Calculated properties

When Cs2SnI5Br (I4mm) is calculated with r²SCAN+rVV10 shifted to the HSE06 gap, the n⊥c (λ = 589 nm) is 2.24 and the refractive index for 589 nm light polarised parallel to the c-axis is 2.15. We ran r²SCAN shifted to the HSE06 gap on Na2VOF5 (P1) and found that its refractive index at 589 nm nearly normal to the ac plane is 1.46, its refractive index n at 22° from [100] (λ = 589 nm) is 1.49 and its n(589 nm) at 41° from c is 1.65. When Rb3LaPm2Te6 (C2/m) is calculated with r²SCAN+rVV10 shifted to the HSE06 gap, the refractive index at 589 nm normal to the ab plane is 2.57, the nb(589 nm) is 2.86 and the index of refraction along a at a wavelength of 589 nm is 2.86. We ran r²SCAN shifted to the HSE06 gap on ErPaN2Se (I4mm) and found that its n⊥c (λ = 589 nm) is 3.30 and its refractive index for 589 nm light polarised parallel to the c-axis is 2.92. When Li3CaVN3 (R-3) is calculated with r²SCAN shifted to the HSE06 gap, the n⊥c (λ = 589 nm) is 2.45 and the refractive index for 589 nm light polarised parallel to the c-axis is 2.40. We ran r²SCAN+U shifted to the HSE06 gap on BaMnO2Cl (Cmcm) and found that its index of refraction along a at a wavelength of 589 nm is 1.86, its nb(589 nm) is 1.72 and its refractive index for 589 nm light polarised parallel to the c-axis is 1.92. We ran r²SCAN shifted to the HSE06 gap on Ba2ThPoO6 (R-3) and found that its n⊥c (λ = 589 nm) is 2.22 and its refractive index for 589 nm light polarised parallel to the c-axis is 2.19. We ran r²SCAN+rVV10 shifted to the HSE06 gap on SrSn2Cl6·5H2O (C2/c) and found that its nb(589 nm) is 1.87, its refractive index n at 24° from [100] (λ = 589 nm) is 1.89 and its n(589 nm) at 50° from c is 1.91. When ZrI4 (C2/c) is calculated with r²SCAN+rVV10 shifted to the HSE06 gap, the refractive index at 589 nm nearly normal to the ab plane is 2.56, the nb(589 nm) is 2.65 and the refractive index n at 6° from [100] (λ = 589 nm) is 2.66. We ran r²SCAN shifted to the HSE06 gap on LiNd6O4(BO3)3F2 (C2/c) and found that its nb(589 nm) is 1.83, its refractive index n at 5° from [100] (λ = 589 nm) is 1.83 and its refractive index at 589 nm nearly normal to the ab plane is 1.86. We ran r²SCAN shifted to the HSE06 gap on RbIrF6 (rubidium hexafluoroiridate(V)) (P-1) and found that its index of refraction along a at a wavelength of 589 nm is 0.59, its n(589 nm) at 45° from c is 1.58 and its n(589 nm) at 37° from the b axis is 1.68. When C14H10O10 (P-1) is calculated with r²SCAN+rVV10 shifted to the HSE06 gap, the refractive index n at 47° from [100] (λ = 589 nm) is 1.53, the n(589 nm) at 50° from c is 2.37 and the n(589 nm) at 40° from the b axis is 2.44.